DFT results

r²SCAN+rVV10//rev-vdW-DF2 predicts that HCl(ads) on Mo(321) (remark: the same calculation in rev-vdW-DF2 missed its lab check on binding energies; some starts fell apart, so it may be short-lived) has a harmonic free energy of adsorption at 10 Pa (200 °C) of 0.49 eV, a harmonic free energy of adsorption at 10 Pa (300 °C) of 0.70 eV and a harmonic free energy of adsorption at 10 Pa (400 °C) of 0.90 eV.
r²SCAN+rVV10//rev-vdW-DF2 gives HN(CH3)2(ads) on Si-terminated TiSi2(111), C54 phase (remark: the same calculation in rev-vdW-DF2 missed its lab check on binding energies) a harmonic free energy of adsorption at 10 Pa (200 °C) of 0.25 eV, a harmonic free energy of adsorption at 10 Pa (300 °C) of 0.49 eV and a harmonic free energy of adsorption at 10 Pa (400 °C) of 0.74 eV.